Calculated properties

A (10-10) film of ordered Ba0.5Sr0.5 (about 11 Å thick) was studied in HSE06, where its work function equals 2.4 eV.
the GeNiPd(10-10) surface (P-62m, no. 189) (5.4 Å film) was studied in r2SCAN+rVV10, where its work function equals 4.7 eV.
Within r²SCAN, the Mo2V(110) surface (Cmcm, no. 63) (12.0 Å film) is found to have a work function of 3.7 eV.
A neutral F vacancy (site 2 of 2) in a sheet of ReOF2 (32-atom cell) was studied in BLYP (remark: doubtful), where its work function equals 6.5 eV.
the Ni2Si(100) surface (P4/nmm, no. 129) (15.3 Å film) was studied in HSE06, where its work function equals 4.8 eV. Experimentally, Ni2Si (Pnma) has a work function of 4.94 eV.
The (010) surface of Rh4NiZn (C2/m) (15.7 Å film) was studied in HSE06, where its work function equals 4.2 eV.
the AsCaFRu(100) surface (P4/nmm, no. 129) (6.0 Å film) was studied in rev-vdW-DF2, where its work function equals 4.0 eV.
the GaMg2(10-10) surface (R32, no. 155) (7.7 Å film) was studied in HSE06, where its work function equals 3.4 eV.
Within BEEF-vdW, the AuCuNi2(100) surface (I-4m2, no. 119) (7.3 Å film) is found to have a work function of 5.1 eV.
Within PBEsol, the Pt2ScY(110) surface (Fm-3m, no. 225) (4.8 Å film) is found to have a work function of 3.2 eV.
The (100) surface of V3Mo (Immm) (9.0 Å film) was studied in r2SCAN+rVV10, where its work function equals 4.0 eV.
Within SG4, a (010) film of Pd2S2Y7 (about 15 Å thick (on the ordered crystal's own axes), with Bi for the outermost Y) is found to have a work function of 4.3 eV.
Within MS-B86bl, the AuMg2Rh(110) surface (P4/mmm, no. 123) (13.7 Å film) is found to have a work function of 4.3 eV.
the AlV3Zn3(0001) surface (P63/m, no. 176) (6.5 Å film) was studied in PBEsol, where its work function equals 4.5 eV.
the CuGa2LaZn(100) surface (I-4m2, no. 119) (8.5 Å film) was studied in r2SCAN+SOC, where its work function equals 3.6 eV.
the RuTa8(110) surface (I4/mmm, no. 139) (13.8 Å film) was studied in PBEsol, where its work function equals 4.9 eV.